Calculations on an O atom (bonded to 3 Hf at 2.04 to 2.16 Å; 6.0 Å into the amorphous HfO2 from the interface) in a stack of HfO2 on In3GaZn2O8 (both amorphous) with PBEsol ΔSCF on HSE06 geometries (remark: atoms' shifts narrowly missed their lab check; one small model of the interface; includes this model's interface dipole) yield an O 1s binding energy shift relative to the average inside the amorphous In3GaZn2O8 of -0.47 eV, an O 1s XPS shift (initial-state part, referenced to the average peak position inside the amorphous In3GaZn2O8 film) of -0.66 eV and a final-state part of the O 1s CLS (vs. a-In3GaZn2O8 interior mean) of 0.19 eV. With PBEsol ΔSCF on r2SCAN+rVV10 geometries, we obtain for an O atom (bonded to C, and to Ga of the surface; accepting an H bond from O) of intact adsorbed hexafluoroacetylacetone (enol) on am-InGaZnO4 with a surface OH concentration of 6.9 per nm² (coverage 0.86 per nm²) (remark: not checked against measurements; one small patch, and a learned potential made the glass; the surface is metastable, as it has a lower form; at best metastable, as a reacted form is lower; a bond of the surface opens) a core-level O 1s binding-energy shift (relative to O bonded to C in gaseous Hhfac) of -2.06 eV. With HSE06 ΔSCF on r2SCAN geometries, we obtain for an O atom (neighbours Ga at 1.82 Å (which has 4 O), In at 2.09 Å (5 O), In at 2.13 Å (5 O); 2.74 Å from the defect) at an O vacancy (charge +2; the missing O was bonded to 1 In and 2 Ga; nearest metals In at 2.2 Å, Ga at 3.0 Å, Ga at 3.0 Å, Zn at 3.1 Å and Ga at 3.4 Å) in In-Ga-Zn oxide (amorphous, 1:1:2 metal atomic ratio) (remark: not checked against measurements; a learned potential made the glass; without the cell's charged background, about 0.2 eV higher per unit of positive charge) a ΔEB(O 1s) with respect to the pristine-film O average of 0.07 eV. With r2SCAN ΔSCF, we obtain for an O atom (neighbours Ga at 1.88 Å (which has 5 O), Ga at 1.92 Å (5 O), Ga at 1.96 Å (5 O)) in Ga2O3 in the amorphous state (defect-free, quenched sample 4) (remark: not checked against measurements; a learned potential made the glass) a ΔEB(O 1s) with respect to the pristine-film O average of -0.43 eV. Calculations on an O atom (neighbours Ga at 1.85 Å (which has 4 O), Ga at 1.89 Å (4 O), Zn at 1.98 Å (4 O)) in In-Ga-Zn oxide (amorphous, 1:3:2 metal atomic ratio) (defect-free, quenched sample 1) with HSE06 ΔSCF on r2SCAN geometries (remark: not checked against measurements; a learned potential made the glass) yield a ΔEB(O 1s) with respect to the pristine-film O average of 0.11 eV. Calculations on an O atom (in COS; bonded to C) of reacted COS (inserted into a surface Si-Si bond) on Si(100)-(2×1), with one H on each dimer atom (coverage 0.85 per nm²) with HSE06 ΔSCF on r2SCAN+rVV10 geometries (remark: not checked against measurements; other products may be lower; less sure, as electrons probably drifted into a level that the hole pulls down) yield an O 1s binding energy shift relative to O bonded to C in gas-phase COS of -4.67 eV. Calculations on an O atom (of a hydroxyl; neighbours Zn at 2.08 Å (which has 4 O), In at 2.17 Å (5 O), In at 2.31 Å (5 O); H at 1.009 Å; 1.01 Å from the defect) at interstitial H (charge +1; as a hydroxyl; nearest metals Zn at 2.4 Å, In at 2.5 Å, In at 2.6 Å, In at 2.7 Å and In at 2.7 Å) in In-Ga-Zn oxide (amorphous, 4:1:1 metal atomic ratio) with r2SCAN ΔSCF (remark: a learned potential made the glass; without the cell's charged background, about 0.2 eV higher per unit of positive charge) yield a ΔEB(O 1s) with respect to the pristine-film O average of 1.20 eV. With HSE06 ΔSCF on r2SCAN geometries, we obtain for Sn on Hf's site next to interstitial F in monoclinic HfO2 (space group P21/c) (charge -3, atom: O with 3 Hf at 1.99 to 2.89 Å, 1 Sn at 2.32 Å, 1 F at 2.39 Å and 1 O at 2.40 Å, 2.3 Å from the defect) (remark: such values missed their lab check) an O 1s core-level shift relative to the same site in the perfect crystal of -1.48 eV and an O 1s core-level shift with respect to the site-averaged pristine bulk value of -1.74 eV. Calculations on an O atom (of a hydroxyl; neighbours Zn at 1.90 Å (which has 4 O), Zn at 2.05 Å (4 O); H at 1.007 Å; 1.01 Å from the defect) at interstitial H (charge -1; as a hydroxyl; nearest metals Zn at 2.3 Å, Zn at 2.4 Å, Zn at 2.5 Å, In at 2.8 Å and Zn at 3.0 Å) in amorphous oxide of In and Zn in the atomic ratio 1:2 with r2SCAN ΔSCF (remark: a learned potential made the glass; metals trap two of the electrons, and in HSE06 such forms are almost never as stable as charge +1; without the cell's charged background, about 0.2 eV higher per unit of positive charge) yield a ΔEB(O 1s) with respect to the pristine-film O average of 0.68 eV. With r2SCAN ΔSCF, we obtain for an O atom (neighbours Ga at 1.83 Å (which has 4 O), Ga at 1.87 Å (5 O), Ga at 2.01 Å (6 O)) in amorphous In-Ga-Zn oxide (In:Ga:Zn = 1:4:1) (defect-free, quenched sample 2) (remark: not checked against measurements; a learned potential made the glass) a ΔEB(O 1s) with respect to the pristine-film O average of -0.18 eV. With HSE06 ΔSCF on r2SCAN+rVV10 geometries, we obtain for an O atom (bonded to Mo) of intact adsorbed MoOCl4 on am-Al2O3 with a surface OH concentration of 7.2 per nm² (coverage 0.90 per nm²) (remark: not checked against measurements; one small patch, and a learned potential made the glass; the surface is metastable, as it has a lower form; less sure, as electrons probably drifted into a level that the hole pulls down) an O 1s binding energy shift relative to O bonded to Mo in gas-phase MoOCl4 of -1.99 eV. With PBEsol ΔSCF on HSE06 geometries, we obtain for an O atom (bonded to 3 Al at 1.76 to 1.86 Å; 2.5 Å from the defect's centre; 2.9 Å into the amorphous Al2O3 from the interface at the N face (000-1) of Al0.25Ga0.75N) at an O vacancy (charge +2; 1.1 Å into the amorphous Al2O3 from the interface at the N face (000-1) of Al0.25Ga0.75N) in a stack of Al2O3-on-Al0.25Ga0.75N heterostructure with (0001) substrate orientation (remark: atoms' shifts narrowly missed their lab check; one small model of the interface; the glass has partly ordered; includes a wider rearrangement of the stack) an O 1s core-level shift relative to the same atom in the defect-free structure of 0.85 eV, an initial-state contribution to the O 1s core-level shift relative to the same atom without the defect of 1.02 eV and a final-state (screening) contribution to the O 1s binding energy shift relative to the same atom in the defect-free structure of -0.17 eV.